Simulation summary

formula & symmetry & theory & result \\
\hline
K2Zn13Te14 & Cmm2 & r²SCAN+rVV10 & elongation of the crystal's equilibrium form 1.28; flatness of the equilibrium crystal habit 1.78; Wulff area ratio A$_{hkl}$/A$_{total}$ for the dominant form 47 %; average surface energy γ$_{avg}$ of the Wulff particle 0.31 J/m²; energy of formation for a particle 5 nanometres in size -0.474 eV atom⁻¹; sphericity (Wulff construction) 0.83 \\
AgCd$_2$AlO$_4$ & I$\bar{4}$2m, no. 121 & r2SCAN meta-GGA & elongation of the crystal's equilibrium form 1.08; flatness of the equilibrium crystal habit 1; Wulff area ratio A$_{hkl}$/A$_{total}$ for the dominant form 50 %; average surface energy γ$_{avg}$ of the Wulff particle 1.02 J/m²; energy of formation for a particle 5 nanometres in size -1.517 eV atom⁻¹; sphericity (Wulff construction) 0.93 \\
monoclinic Cu2HgSnSeS3 & Cm, #8 & r²SCAN+rVV10 & elongation of the crystal's equilibrium form 1; flatness of the equilibrium crystal habit 1.16; average surface energy γ$_{avg}$ of the Wulff particle 0.54 J/m²; energy of formation for a particle 5 nanometres in size -0.278 eV atom⁻¹; sphericity (Wulff construction) 0.95 \\
TaTe$_2$ (tantalum ditelluride) & C2/m, no. 12 & r²SCAN+D4 & elongation of the crystal's equilibrium form 1; flatness of the equilibrium crystal habit 2.68; Wulff area ratio A$_{hkl}$/A$_{total}$ for the dominant form 45 %; average surface energy γ$_{avg}$ of the Wulff particle 0.32 J/m²; energy of formation for a particle 5 nanometres in size -0.350 eV atom⁻¹; sphericity (Wulff construction) 0.79 \\
Hf$_{19}$C$_{12}$Te$_5$ & P3m1, no. 156 & r2SCAN meta-GGA & elongation of the crystal's equilibrium form 1; flatness of the equilibrium crystal habit 2.85; Wulff area ratio A$_{hkl}$/A$_{total}$ for the dominant form 61 %; average surface energy γ$_{avg}$ of the Wulff particle 1.08 J/m²; energy of formation for a particle 5 nanometres in size -0.746 eV atom⁻¹; sphericity (Wulff construction) 0.72 \\
Sc$_7$In$_3$S$_{12}$ & C2/c, no. 15 & r²SCAN+rVV10 & elongation of the crystal's equilibrium form 1.03; flatness of the equilibrium crystal habit 2.88; Wulff area ratio A$_{hkl}$/A$_{total}$ for the dominant form 62 %; average surface energy γ$_{avg}$ of the Wulff particle 0.44 J/m²; energy of formation for a particle 5 nanometres in size -1.740 eV atom⁻¹; sphericity (Wulff construction) 0.72 \\
Cs$_2$Ba$_4$Ag$_2$Au$_{21}$ & C2/m, no. 12 & r²SCAN+rVV10 & elongation of the crystal's equilibrium form 1.04; flatness of the equilibrium crystal habit 4.42; Wulff area ratio A$_{hkl}$/A$_{total}$ for the dominant form 70 %; average surface energy γ$_{avg}$ of the Wulff particle 0.36 J/m²; energy of formation for a particle 5 nanometres in size -0.290 eV atom⁻¹; sphericity (Wulff construction) 0.64 \\
PbS$_2$ (lead(IV) sulfide) & I4/mcm, no. 140 & r²SCAN+rVV10 & elongation of the crystal's equilibrium form 1; flatness of the equilibrium crystal habit 1.21; Wulff area ratio A$_{hkl}$/A$_{total}$ for the dominant form 66 %; average surface energy γ$_{avg}$ of the Wulff particle 0.45 J/m²; energy of formation for a particle 5 nanometres in size -0.336 eV atom⁻¹; sphericity (Wulff construction) 0.93 \\